When a sheet of neptunyl(VI) fluoride (R-3m) (2 layers) is calculated with HSE12s, the E_vac − E_CBM is 5.9 eV. When the (010) surface of iron(II) pyrophosphate (P2_1/c) (4.9 Å film) is calculated with PBEsol, the E_vac − E_CBM is 4.6 eV. We ran r²SCAN+D3(BJ)-ATM on the (010) surface of Cd5S3SeTe (Imm2) (6.4 Å film) and found that its E_vac − E_CBM is 4.0 eV. We ran HSE12s on a sheet of Sn2InSbTe5 (Cmc2_1) (2 layers) and found that its E_vac − E_CBM is 3.6 eV. When the (001) surface of Cs2MnSnTe4 (Fddd) (19.0 Å film) is calculated with HSE06, the E_vac − E_CBM is 3.2 eV. We ran r²SCAN+SOC on the (010) surface of CsHSe (P21/m) (11.1 Å film) and found that its E_vac − E_CBM is 1.3 eV. When the (10-11) surface of diindium tritelluride (R-3c) (6.1 Å film) is calculated with HSE06, the E_vac − E_CBM is 4.5 eV. When the (001) surface of GeSi2 (Pmna) (8.3 Å film, hydrogen-capped) is calculated with PBEsol, the E_vac − E_CBM is 3.7 eV. We ran r2SCAN on the (11-20) surface of BaZrP2 (R-3m) (3.9 Å film) and found that its E_vac − E_CBM is 2.6 eV. When the (010) surface of NaMoO3F (P2_1/m) (7.4 Å film) is calculated with PBEsol, the E_vac − E_CBM is 4.9 eV. We ran PBEsol on the (010) surface of silver permanganate (P2_1/c) (12.5 Å film) and found that its E_vac − E_CBM is 5.6 eV. We ran HSE06 on a neutral S vacancy (VS) (site 3 of 6) in a sheet of Hf2S3Se (36-atom cell) and found that its E_vac − E_CBM is 4.7 eV. We ran PBEsol on a sheet of In2Si2TeS5 (remark: doubtful) and found that its E_vac − E_CBM is 4.4 eV. We ran rev-vdW-DF2 on a sheet of Sn2TeS6 (P-31m) (4 layers) and found that its E_vac − E_CBM is 5.2 eV. When the (100) surface of SnGeO4 (I4_1md) (9.8 Å film) is calculated with TM, the E_vac − E_CBM is 6.0 eV. When the (100) surface of In3Ga2Sb5 (I-4m2) (9.0 Å film) is calculated with optPBE-vdW, the E_vac − E_CBM is 4.2 eV. We ran r²SCAN+rVV10 on the (010) surface of PbCdSn2Te4 (C2/m) (8.8 Å film) and found that its E_vac − E_CBM is 4.1 eV. When a sheet of MoO2Cl2 is calculated with HSEsol, the E_vac − E_CBM is 5.5 eV. When the (100) surface of Al5P2AsSb2 (Imm2) (4.1 Å film) is calculated with PBEsol, the E_vac − E_CBM is 3.8 eV. When the (001) surface of Ti2GeO6 (P4_2/mnm) (17.6 Å film) is calculated with r²SCAN+D3(BJ)-ATM, the E_vac − E_CBM is 4.4 eV. We ran HSE06 on the (100) surface of SnPtO4 (Cmmm) (13.1 Å film) and found that its E_vac − E_CBM is 6.7 eV. When the (001) surface of Sc2MoO6 (P4_2/mnm) (18.5 Å film) is calculated with r²SCAN+D3(BJ)-ATM, the E_vac − E_CBM is 2.5 eV. When a sheet of uranyl difluoride is calculated with HISS, the E_vac − E_CBM is 4.9 eV. We ran r2SCAN on the (110) surface of HgZnS2 (Pmn2_1) (10.6 Å film) and found that its E_vac − E_CBM is 4.9 eV.